Computed values

1. a-Al2O3 surface at a coverage of 7.2 F nm⁻², etch step *AlF + *O + HF(g) + H2O(g) → *AlF-F + *O-H + H2O(g) (HF splitting its H-F bond over AlF and O, with H2O as the proton's relay), at a site with one Al that starts bonded to F at 1.78, O at 1.80, O at 1.88, O at 1.88 and O at 1.88 Å, 1.11 nm² cell: r2SCAN+rVV10 (remark: one patch of a glass that a learned potential made; one site of one small amorphous model; the saddle covers only a later part of the step; the surface is metastable, as it has a lower form; so low a frequency is only rough) transition-state imaginary frequency ν‡ (lower limit) 78 cm-1
2. α-cristobalite SiO2(101) with 4.9 single silanols per nm², reaction O-WF3(OH)2* + H2O → O-WF2(OH)3* + HF (co-reactant's ligand exchange; following O-H* + WF6 → O-WF5* + HF and then O-WF5* + H2O → O-WF4(OH)* + HF and then O-WF4(OH)* + H2O → O-WF3(OH)2* + HF; the grafted W is bonded to one O of the surface), 1.63 nm² cell: r2SCAN+rVV10 (remark: so low a frequency is only rough) transition-state ν_imag (lower bound) 83 cm-1
3. Si(100)-(2×1), with one Cl on each dimer atom, etch step Cl(g) → Cl (on the site's own Si), with the surface's Ge-Si parted (the first reaction of Cl• near the Si-Si back bond of (*Ge)(*Si)SiCl2; once the site has reacted with 1 Cl2; Ge in place of one of the site's Si neighbours), 1.18 nm² cell: r2SCAN+rVV10 (remark: includes the strain of a crowded layer; so low a frequency is only rough) transition-state imaginary frequency ν‡ (lower limit) 44 cm-1
4. amorphous Si2N2O surface bearing 1.7 NH2 groups, 3.4 OH groups and 3.4 NH groups per square nanometer, etch step (*O)Si(OH)3 + H2O(g) → *OH + Si(OH)4(g) (H2O breaking the last Si-O back bond; once the site has reacted with 2 H2O), at the Si that starts bonded to O at 1.62, O at 1.63, O at 1.63 and O at 1.68 Å, whose 1.68 Å bond breaks, 1.18 nm² cell: r2SCAN+rVV10 (remark: one patch of a glass that a learned potential made; one site of one small amorphous model; the surface is metastable, as it has a lower form; so low a frequency is only rough) transition-state imaginary frequency ν‡ (lower limit) 181 cm-1